Simulation summary

WFe6Ir (P4/mmm) / r²SCAN / enthalpy of formation: 0.01 eV per atom
germanium-I / GGA-PBEsol / Hill-averaged Poisson ratio: 0.212 / estimated Vickers hardness (empirical correlation): 7.249 GPa / longitudinal acoustic velocity (polycrystalline average): 4.987 km/s / polycrystalline shear wave velocity: 3.015 km/s / θ<sub>D</sub> from elastic constants: 349.7 K; vs measured: Poisson's ratio = 0.28, Knoop hardness = 780 kgf/mm², or 7.65 GPa (diamond, 300 K), longitudinal speed of sound = 5.5 km/s (single crystal), transverse speed of sound = 3.2 km/s (cubic), Debye temperature = 378 K (diamond cubic, calorimetric, from low-temperature heat capacity)
trigonal WMoCo (P3m1, trigonal) / r²SCAN / near-Fermi-level density of states (DOS, window half-width ≈ 0.2 eV): 0.695 states/eV per atom / ⟨v<sub>F</sub>⟩: 4.915 10⁵ m/s / degree of spin polarisation around E<sub>F</sub>: 2.95 % / max. atomic spin moment m<sub>s</sub>: 1.671 Bohr magnetons
cubic K<sub>2</sub>LiGaF<sub>6</sub> (Fm-3m, cubic), external pressure of 2.5 GPa / PBEsol+D3(BJ) (remark: doubtful) / direction-averaged hole mass m<sub>h</sub> (harmonic mean): 2.567 mₑ
trigonal CsLiZrF<sub>6</sub> (P312, trigonal), +3% biaxial strain parallel to (0001), zero out-of-plane strain / HSE / conduction-band effective mass: 0.66 mₑ
tetragonal Pt<sub>5</sub>CuP (P4/mmm, tetragonal) / r²SCAN / a: 3.872 Å / lattice parameter c: 6.939 Å / mass per unit volume: 17.08 g/cm3 / average nearest-neighbor distance: 2.515 Å / shortest center-to-vertex distance in the Cu coordination polyhedron: 2.738 Å / maximum first-shell bond length around copper: 2.789 Å
rhombohedral ordered Hg<sub>0.2</sub>Mg<sub>0.8</sub>Se<sub>0.4</sub>Te<sub>0.6</sub> (R3m, rhombohedral), under uniaxial strain of +1.6% in the [11-20] direction / MACE-MPA-0+D3(BJ) (machine-learned potential) / E<sub>strained</sub> − E<sub>unstrained</sub>: 0.903 meV per atom / axial stress under uniaxial loading (tensile positive): 0.586 GPa
WMo2S2Se4 (Cm), -1.2% biaxial strain in the (001) plane / HSE06+D3 / a: 15.75 Å / cell parameter along the b axis: 3.187 Å / lattice parameter c: 7.492 Å / mass per unit volume: 7.299 g/cm3 / average nearest-neighbor distance: 2.446 Å / shortest center-to-vertex distance in the Se coordination polyhedron: 2.493 Å
Hg2CaGe (Fm-3m) / r²SCAN / mass per unit volume: 9.215 g/cm3 / average nearest-neighbor distance: 3.110 Å / a: 7.182 Å / Hg-site bond length averaged over the 8 nearest neighbours: 3.110 Å
C8H8N4O2 (P21/c), at 1.5 GPa / DD-RSH-CAM / calculated direct gap E<sub>g</sub>,dir: 7.359 eV
trigonal PbCdSe<sub>2</sub> (P3m1, trigonal) / MACE-MPA-0 (machine-learned potential) (remark: without LO-TO splitting) / ω<sub>max</sub>(Γ): 154 cm^-1
Cu2AlGaSSe3 (P1) / GGA-PBEsol / enthalpy of formation: -0.58 eV per atom
tetragonal ordered Sr<sub>2</sub>Zn<sub>0.5</sub>Cd<sub>0.5</sub>Pb<sub>2</sub>OS<sub>6</sub> (P-4, tetragonal) / GGA-PBEsol / conduction-band effective mass: 0.15 mₑ
MoFeIr2 (P4/mmm), +1.2% uniaxial strain along [001] / MACE-MPA-0 (machine-learned potential) / V/N: 14.0 A^3/atom
trigonal Ti<sub>3</sub>Pt<sub>2</sub>NiSi<sub>3</sub> (P3m1, trigonal), under uniaxial strain of +2% in the [11-20] direction / r²SCAN / strain averaged over the two transverse directions: -0.552 %
tetragonal Lu<sub>2</sub>Cu<sub>2</sub>S<sub>5</sub> (P4<sub>2</sub>/m, tetragonal) / LDA / near-Fermi-level density of states (DOS, window half-width ≈ 0.4 eV): 0.301 states/eV per atom